Formula  System  Theory  Remark  ΔBE(Cl 2p3/2) vs. Cl bonded to Mo in MoO2Cl2(g) [eV]  Initial-state contribution to the Cl 2p3/2 core-level shift relative to Cl bonded to Mo in gas-phase MoO2Cl2 [eV]  Final-state term of ΔBE(Cl 2p3/2) vs. gas-phase MoO2Cl2 (reference Cl bonded to Mo) [eV]
clean (110)-oriented In0.5Ga0.5As surface  Cl atom (bonded to Mo, and to In of the surface) of intact adsorbed MoO2Cl2, θ = 0.69 nm⁻²  r2SCAN ΔSCF on r2SCAN+rVV10 geometries  not checked against measurements; the alloy is an ordered stand-in  -2.88  -0.77  -2.11